Calculated properties

Within r2SCAN+rVV10, the band of the O-H stretch of weakly hydrogen-bonded OH bonded to Si (the lower in wavenumber of 2 such; one mode per cell) at the reacting site after the step Hf-O-H* + AlMe3 → Hf-O-AlMe2* + CH4 (earlier: HfCl4 binds at O-H and loses Cl as HCl, then H2O replaces the grafted group's Cl with OH, releasing HCl (three times)) on OH-terminated α-cristobalite SiO2(101) with 4.9 single Si-OH groups per nm² (1.6 nm² per periodic cell) (remark: such values missed their lab check in r2SCAN+rVV10; the product may have lower forms) is found to have a harmonic wavenumber of 3700 cm-1 and a harmonic wavenumber with D in place of H of 2694 cm-1. Within transition-state theory on r2SCAN+rVV10, the reaction O-H* + Sb(NMe2)3 → O-Sb(NMe2)2* + HNMe2 (first ligand exchange) on monoclinic HfO2(-111) with hydroxyl coverages of 2.3 OH/nm² (terminal) and 2.3 OH/nm² (bridging) (in-plane supercell area 1.31 nm²) (remark: this method missed its lab check on barriers; the barrier may be largely the molecule's release from another site) is found to have a log10 of the rate constant of crossing the barrier in s⁻¹ (from the adsorbed state, 100 °C) of 9.2, a log10 of the rate constant of crossing the barrier in s⁻¹ (from the adsorbed state, 200 °C) of 9.9, a log10 of the rate constant of crossing the barrier in s⁻¹ (from the adsorbed state, 300 °C) of 10.4 and a log10 of the rate constant of crossing the barrier in s⁻¹ (from the adsorbed state, 400 °C) of 10.8.